Compound & Space group & Case & Functional & Remark & Result \\
\hline
cubic NiSi2 & Fm-3m, cubic & Nb incorporated on the Si sublattice (Nb_Si) & optB86b-vdW on r²SCAN geometries & not checked against measurements & solution energy (against bulk Nb and bulk Si) 0.61 eV \\
the transition state of the gas-phase protolysis PtClF(CO)2 + HF → PtF2(CO)2 + HCl & - & singlet path & ωB97X-D3(BJ) & - & magnitude of the imaginary frequency 312 cm-1; total Hirshfeld charge on the first reactant's atoms 0.09 e \\
GaN & - & B in an interstitial position (B_i), charge +3 & r²SCAN + T-matrix & not checked against measurements; the defect's scattering is probably a little low; a charged defect's resonance can depend on the cell's size & lowest resonant phonon-scattering frequency (sharp or broad, from the scattering phase shifts) 2.3 THz \\
InP & P63mc & wurtzite structure, in shear on (0001) along [2-1-10], other stresses relaxed & r2SCAN & - & volume change (at 21% shear strain) -1.4 %; volume change (at 24.5% shear strain) -1.9 %; volume change (at 28% shear strain) -2.6 %; volume change (at 31.5% shear strain) -3.4 %; volume change (at 33.2% shear strain) -3.8 %; volume change (at 35% shear strain) -4.2 % \\
monoclinic Ga2O3 & - & O vacancy neighboring S incorporated on the O sublattice (V_O–S_O), on the O site with 3 Ga neighbours at a mean 1.91 Å and the O site with 3 Ga neighbours at a mean 1.91 Å, net spin 0 μB at charge +2 and 1 μB at charge +1, in a metastable form at charge +2 & HISS & one charge is never the lowest (negative U) & mass-weighted displacement ΔQ between the charge states (+2/+1) 6.56 amu^½ Å; largest displacement of an atom between the charge states (+2/+1) 0.71 Å \\
amorphous 3:1:2 indium-gallium-zinc oxide & - & Zn atom (bonded to 5 O; 3.51 Å from the defect) at an O vacancy with one H 2.8 Å away (charge -1; as H on metal; the missing O was bonded to 1 In, 1 Ga and 2 Zn; the metals nearest to the vacant site are Ga at 1.5 Å, In at 1.8 Å, Zn at 2.7 Å, Zn at 2.9 Å and Zn at 3.0 Å) & HSE06 on r²SCAN geometries & such values missed their lab check; a learned potential made the glass; it may ionize in a larger cell; metals trap two of the electrons, and in HSE06 such forms are almost never as stable as charge +1 & quadrupole coupling C_Q of ⁶⁷Zn -20.6 MHz \\
TaSi2 & P6222 & free-standing 0.22 nm thick (0001) film, 1 atomic layer, 300 K, current along [11-20] & RPBE on rescaled r²SCAN geometries & not checked against measurements; the relaxation wasn't fully converged & ballistic conductance per width (Fermi level shifted by -0.2 eV) 5.55 G₀/nm; ballistic conductance per width (Fermi level shifted by -0.1 eV) 5.82 G₀/nm; ballistic conductance per width (Fermi level shifted by +0.1 eV) 5.04 G₀/nm; ballistic conductance per width (Fermi level shifted by +0.2 eV) 4.36 G₀/nm \\
α-cristobalite SiO2(101) with single silanols (one OH per surface Si) at 4.9 per nm² & - & reaction O-Fe(C5H5)* + H2O → O-Fe(OH)* + CpH (co-reactant's ligand exchange; following O-H* + FeCp2 → O-Fe(C5H5)* + CpH; the grafted Fe is bonded to one O and one OH of the surface), 1.63 nm² cell & HSE06-D3(BJ)//r²SCAN+rVV10 & not checked against measurements & adsorption energy before reaction (negative if bound) -0.84 eV; reaction energy (from the separated reactants to the separated products) 0.56 eV; reaction energy (from the separated reactants to the separated products, at the best site found) 0.22 eV; reaction energy (from the separated reactants to the adsorbed products, before desorption) -0.24 eV; desorption energy of the gaseous product 0.80 eV \\
interstitially dissolved O in the subsurface region of CoSi2(110) terminated by Co and Si & - & the most weakly bound atom of an adsorbed layer of 4.9 O atoms/nm² (4 per cell), with the others left on the surface, most stable site 2.15 to 4.3 Å deep & rev-vdW-DF2 & this method missed its lab check on pure metals & energy relative to O on the surface 2.23 eV \\
wurtzite Al0.67Sc0.33N(0001) thin-film capacitor with its top and bottom W(110) electrodes shorted together & - & 8 cation planes thick, ordered alloy with zigzag chains of the rarer cation, bcc W strained to fit the film, abrupt single-domain model, with 1/3 N removed for each outermost cation at its top interface, polarized away from the top interface & r²SCAN+rVV10 & not checked against measurements & out-of-plane zero-field polarization of the structure in the film's middle (counted from the layered hexagonal structure) 109.3 μC/cm²; electric displacement field in the film's middle 110.8 μC/cm²; out-of-plane strain in the film's middle (relative to the bulk at the same in-plane lattice) 0.4 %; mean out-of-plane polar cation-anion offset in the bulk 0.50 Å \\
W(CO)6(ads) on clean Cu(100) & - & coverage 0.99 per nm², intact & r²SCAN+rVV10 & at best metastable, as a reacted form is lower in r2SCAN+rVV10 & shortest nonbonded distance from adsorbate O to surface Cu 2.92 Å \\
hexagonal La2O3 & P-3m1, trigonal & Fe incorporated on the La sublattice (Fe_La), charge 0, spin 5/2, about C3v symmetry, nucleus: Fe with 4 O at 1.90 to 1.93 Å, part of the defect and with the most spin & PBEsol on HSE06 geometries & - & net spin on the atom (in its Voronoi cell) 3.905 electrons \\
amorphous 1:4:1 indium-gallium-zinc oxide & - & Ga atom (bonded to 4 O; 2.42 Å from the defect) at interstitial H (charge +1; as a hydroxyl; nearest metals Ga at 2.4 Å, Ga at 2.4 Å, Ga at 2.8 Å, Zn at 3.0 Å and Ga at 3.1 Å) & HSE06 on r²SCAN geometries & such values missed their lab check; a learned potential made the glass; the sign means little, as η is near 1 & quadrupole coupling C_Q of ⁷¹Ga 17.1 MHz \\
amorphous In-Ga-Zn oxide (In:Ga:Zn = 1:2:1) & - & Ga atom (bonded to 5 O; 3.39 Å from the defect) at an O vacancy with one H 3.5 Å away (charge -1; as H on metal; the missing O was bonded to 1 In and 2 Ga; the metals nearest to the vacant site are In at 1.5 Å, Ga at 1.7 Å, In at 2.6 Å, Ga at 2.9 Å and Ga at 3.2 Å) & r2SCAN & not checked against measurements; a learned potential made the glass; metals trap two of the electrons, and in HSE06 such forms are almost never as stable as charge +1; without the cell's charged background, about 0.2 eV higher per unit of positive charge; with the core hole its sign may differ & initial-state Ga 1s binding-energy shift (relative to its element's mean in the defect-free film) -0.16 eV; initial-state Ga 1s binding-energy shift (relative to the same atom without the defect) -0.15 eV \\
orthorhombic Ni2Si & Pnma, orthorhombic & Zn incorporated on the Si sublattice (Zn_Si), rich limits set by the pure elements or spontaneous vacancies, ignoring other compounds & RPBE on r²SCAN geometries & not checked against measurements & solution energy (Ni-rich, Zn from bulk Zn) -0.76 eV; solution energy (Si-rich, Zn from bulk Zn) 0.78 eV \\
tetragonal Al2SbAs & P-4m2, tetragonal & S incorporated on the As sublattice (S_As), an ordered alloy & DD-RSH-CAM + a hydrogenic model with r²SCAN's band mass & spin-orbit coupling matters here, and is left out; this method missed its lab check & transition level above valence band (+1/0) 1.40 eV; transition level below conduction band (+1/0) 0.02 eV \\